SrCa2In3Bi6 [C2/m] | PBEsol | mean bond length at the Sr site for 12-fold coordination: 3.470 Å | mean bond length at the Ca site for 12-fold coordination: 3.436 Å
Li2BaSrP2 [Imm2] | PBEsol | mean bond length at the Sr site for 12-fold coordination: 3.264 Å